DFT results

r2SCAN on HSE06 geometries gives C on O's site next to Nb on Zr's site in monoclinic ZrO2 in P21/c (charge 0, spin 1/2, on the O site with 4 Zr at a mean 2.21 Å, about C1 symmetry, nucleus: O with 3 Zr at 2.05 to 2.17 Å, 2.95 Å from the atom with the most spin) (remark: this charge is never the stable one; in a test radical the isotropic part was over 25% off the all-electron value) an isotropic ¹⁷O hyperfine coupling a of -7.84 MHz and an axial ¹⁷O hyperfine coupling b (A∥ = a + 2b) of -3.62 MHz.

DD-PBE0 on HSE06 geometries gives a Ta atom occupying a Hf lattice site neighboring the O vacancy in HfZrO4 in Pc, monoclinic (polar orthorhombic phase, Hf and Zr in alternate (001) planes, charge -2, spin 1/2, on the O site with 1 Hf and 2 Zr at a mean 2.11 Å, about C1 symmetry, nucleus: O with 2 Zr at 2.03 to 2.16 Å and 1 Hf at 2.09 Å, 3.61 Å from the atom with the most spin) an isotropic ¹⁷O hyperfine coupling a of -6.30 MHz, an axial ¹⁷O hyperfine coupling b (A∥ = a + 2b) of -2.35 MHz and a net spin on the atom (in its Voronoi cell) of 0.026 electrons.

r2SCAN on HSE06 geometries gives an Al atom occupying a Hf lattice site neighboring interstitial Cu in monoclinic HfO2 in P21/c, monoclinic (charge -1, spin 1/2, about C1 symmetry, nucleus: O with 1 Al at 1.89 Å, 1 Cu at 1.95 Å and 2 Hf at 2.12 to 2.16 Å, 1.95 Å from the atom with the most spin) (remark: this charge is never the stable one; in a test radical the isotropic part was over 25% off the all-electron value) an isotropic ¹⁷O hyperfine coupling a of -28.3 MHz and an axial ¹⁷O hyperfine coupling b (A∥ = a + 2b) of -11.0 MHz.

PBEsol on HSE06 geometries predicts that a N atom occupying an O lattice site neighboring interstitial Cu in sapphire (Al2O3) (charge +2, spin 1, about C1 symmetry, nucleus: O with 1 Cu at 1.93 Å and 4 Al at 1.93 to 2.09 Å, 1.93 Å from the atom with the most spin, mean of 2 alike) has an isotropic ¹⁷O hyperfine coupling a of -19.5 MHz, an axial ¹⁷O hyperfine coupling b (A∥ = a + 2b) of -13.4 MHz and a net spin on the atom (in its Voronoi cell) of 0.156 electrons.

DD-PBE0 on HSE06 geometries predicts that a Mo atom occupying a Ga lattice site in β-Ga2O3 (charge +2, spin 1/2, on the Ga site with 6 O at a mean 2.00 Å, about Cs symmetry, nucleus: O with 3 Ga at 1.91 to 2.11 Å and 1 Mo at 2.09 Å, 2.09 Å from the atom with the most spin, mean of 2 alike) has an isotropic ¹⁷O hyperfine coupling a of -0.08 MHz, an axial ¹⁷O hyperfine coupling b (A∥ = a + 2b) of -3.45 MHz, a quadrupole coupling eQVzz/h of ¹⁷O of -2.20 MHz and a net spin on the atom (in its Voronoi cell) of 0.029 electrons.